r²SCAN+rVV10 predicts that ordered KI1.5Br0.5 (C2/m, monoclinic) has a mass per unit volume of 3.76 g cm⁻³ and an E_coh of 2.45 eV per atom.
r²SCAN gives SrPd intermetallic (Cmcm, orthorhombic) a mass per unit volume of 5.94 g cm⁻³, a decomposition energy (negative if stable) of -13 meV atom⁻¹, an E_coh of 3.55 eV per atom and an electronic DOS g(EF) of 0.24 per eV per atom.
r²SCAN+rVV10 gives silver platinum bromide (Ag2PtBr6) (P-3, trigonal) a mass per unit volume of 6.48 g cm⁻³ and an E_coh of 2.73 eV per atom.
r²SCAN+U gives FeRhO3 (R-3) a mass per unit volume of 6.57 g cm⁻³ and a decomposition energy (negative if stable) of 45 meV atom⁻¹.
r²SCAN+rVV10 predicts that ScTaN2 (P63/mmc) has a mass per unit volume of 9.89 g cm⁻³, an E_coh of 7.48 eV per atom and an electronic DOS g(EF) of 0.007 per eV per atom.
r²SCAN predicts that ScTaO3F2 (Pba2, orthorhombic) has a mass per unit volume of 5.67 g cm⁻³, a decomposition energy (negative if stable) of 33 meV atom⁻¹ and an E_coh of 6.79 eV per atom.
r²SCAN+rVV10 predicts that NbS2ICl (Cm, monoclinic) has a mass per unit volume of 4.12 g cm⁻³, a decomposition energy (negative if stable) of 28 meV atom⁻¹ and an E_coh of 4.14 eV per atom.
r²SCAN+rVV10 predicts that SrAtF (P4/nmm, tetragonal) has a mass per unit volume of 6.23 g cm⁻³ and a decomposition energy (negative if stable) of -55 meV atom⁻¹.